CCSD(T)//ωB97X-D3(BJ) run on dissociative attachment process e + S(O)H₂ → H⁻ + S(O)H in the gas phase (remark: not checked against measurements) finished: thermochemical threshold at 0 K = 1.69 eV
r2SCAN-D4//ωB97X-D3(BJ) run on the gas-phase dissociative electron attachment e⁻ + Si(allyl)Cl3 → Si(allyl)Cl2 + Cl⁻ (remark: not checked against measurements) finished: thermochemical threshold at 0 K = 1.07 eV
r2SCAN-D4//ωB97X-D3(BJ) run on gas-phase electron-impact dissociative ionization e + PtOBr₂ → PtBr₂⁺ + O + 2e (remark: not checked against measurements; a ground state's spin is unsure) finished: thermochemical threshold at 0 K = 13.01 eV
ωB97M-V//ωB97X-D3(BJ) run on the gas-phase dissociative electron attachment e⁻ + TiCl3(NHtBu) → TiCl2(NHtBu)⁻ + Cl (remark: not checked against measurements) finished: thermochemical threshold at 0 K = 2.58 eV
PBE0-D3(BJ)//ωB97X-D3(BJ) run on dissociative attachment process e + CHCl → Cl⁻ + CH in the gas phase (remark: not checked against measurements; a ground state's spin is unsure) finished: thermochemical threshold at 0 K = 0.60 eV
B2GP-PLYP-D3(BJ)//ωB97X-D3(BJ) run on gas-phase dissociative ionization e⁻ + P(OMe)2 → P(OMe)⁺ + OCH3 + 2 e⁻ (remark: not checked against measurements) finished: thermochemical threshold at 0 K = 11.43 eV
ωB97M-V//ωB97X-D3(BJ) run on gas-phase electron-impact dissociative ionization e + AsS₂ → AsS⁺ + S + 2e (remark: not checked against measurements) finished: thermochemical threshold at 0 K = 10.36 eV
B2GP-PLYP-D3(BJ)//ωB97X-D3(BJ) run on the gas-phase dissociative ionization e⁻ + SiCl3(NHtBu) → SiCl2(NHtBu) + Cl⁺ + 2 e⁻ (remark: not checked against measurements) finished: thermochemical threshold at 0 K = 17.57 eV
PBE0-D3(BJ)//ωB97X-D3(BJ) run on the gas-phase dissociative ionization e⁻ + Mg(vinyl)Cl → MgCl + C2H3⁺ + 2 e⁻ (remark: not checked against measurements) finished: thermochemical threshold at 0 K = 11.56 eV
CCSD(T)//ωB97X-D3(BJ) run on the gas-phase dissociative electron attachment e⁻ + CoOI2 → CoOI + I⁻ (remark: not checked against measurements; a ground state's spin is unsure) finished: thermochemical threshold at 0 K = -2.39 eV
r2SCAN-D4//ωB97X-D3(BJ) run on gas-phase EI fragmentation pathway PtF₆ + e⁻ → PtF₅ + F⁺ + 2e⁻ (remark: not checked against measurements) finished: thermochemical threshold at 0 K = 20.34 eV
CCSD(T)//ωB97X-D3(BJ) run on the gas-phase dissociative electron attachment e⁻ + CH3CHFCH3 → CH3CHF⁻ + CH3, parent molecule: 2-fluoropropane (remark: not checked against measurements) finished: thermochemical threshold at 0 K = 3.80 eV